Calculated properties

crystal  method  remark  result
N on S's site in free-standing monolayer 2H-MoS2  rev-vdW-DF2  a lower bound, as the guest's own compounds aren't counted; not checked against measurements  E_f (q = 0, Mo-rich, μ_N from N₂ gas) 0.49 eV; E_f (q = 0, S-rich, μ_N from N₂ gas) 1.83 eV
Al adatom on free-standing monolayer 2H-MoTe₂  r2SCAN+rVV10  not checked against measurements  defect formation energy in the neutral charge state, with the Al chemical potential set by fcc Al 2.27 eV
O substitutional at the Se site of freestanding single-layer 2H-WSe₂  HSE  not checked against measurements  zero-charge defect formation energy, reservoirs O₂ gas and elemental solid Se -1.36 eV
free-standing monolayer phosphorene with an Na adatom  HSE  depends on the cell's size; not checked against measurements  formation energy of the neutral defect relative to bulk bcc Na -0.14 eV
single Sn atom adsorbed on free-standing puckered SnS monolayer  HSE  not checked against measurements  E_f^0 referenced to α-tin 1.54 eV; E^f(q = 0) at the Sn-rich limit 1.54 eV; E^f(q = 0) at the S-rich limit 2.36 eV
Te_Se in a penta-PdSe₂ single layer without substrate  rev-vdW-DF2  not checked against measurements  formation energy of the neutral defect relative to solid Te and solid Se 0.11 eV
Nb_Mo-V_Se defect pair in a free-standing 2H-MoSe₂ monolayer  HSE  not checked against measurements  formation energy when neutral (from bcc Nb, bcc Mo and solid Se) 2.18 eV
F substitutional at the Te site of freestanding single-layer 2H-WTe₂  HSE  not checked against measurements  zero-charge defect formation energy, reservoirs F₂ gas and elemental solid Te -0.62 eV
C on B's site beside C on N's site in free-standing monolayer h-BN  rev-vdW-DF2  a lower bound, as the guest's own compounds aren't counted; not checked against measurements  charge-neutral formation energy, B-rich limit, C from graphite 2.13 eV; charge-neutral formation energy, N-rich limit, C from graphite 2.13 eV
Ni on Pt's site in free-standing monolayer 1T-PtSe2  r2SCAN+rVV10  not checked against measurements  formation energy when neutral (from fcc Ni and fcc Pt) 0.53 eV
In_Sn in free-standing monolayer 1T-SnSe₂  rev-vdW-DF2  a carrier spreads over the cell; not checked against measurements  E_f (q = 0) vs. solid In and α-Sn 0.47 eV
freestanding monolayer 2H-WS₂ under 4% biaxial tension with one W vacancy  r2SCAN+rVV10  not checked against measurements  formation energy of the neutral defect relative to bulk bcc W 5.91 eV; E^f(q = 0) at the W-rich limit 5.91 eV; E^f(q = 0) at the S-rich limit 3.52 eV